compound & case & method & calculated initial band gap Eg of the thin slab with its surface states [eV] & vacuum-referenced highest occupied level of the unreacted slab [eV] & lowest unoccupied energy level of the starting slab with respect to vacuum [eV] & calculated HOMO–LUMO gap of the thin slab after reaction (including surface states, any gaseous by-product removed) [eV] & E_HOMO − E_vac of the slab after the reaction step with any gaseous product removed [eV] & slab LUMO energy relative to vacuum after the reaction step (any gaseous product removed) [eV] \\
\hline
α-cristobalite SiO2(101) with a single-silanol density of 4.9 nm⁻² & reaction O-Si(SiCl3)Cl2* + N2H4 → O-Si(SiCl3)Cl(NHNH2)* + HCl (co-reactant's ligand exchange; following O-H* + Si2Cl6 → O-Si(SiCl3)Cl2* + HCl; the grafted Si is bonded to one O of the surface; SiCl3 = trichlorosilyl), calculated in a cell of 1.63 square nanometers & HSE06-D3(BJ)//r²SCAN+rVV10 & 6.80 & -8.32 & -1.52 & 6.11 & -7.41 & -1.30 \\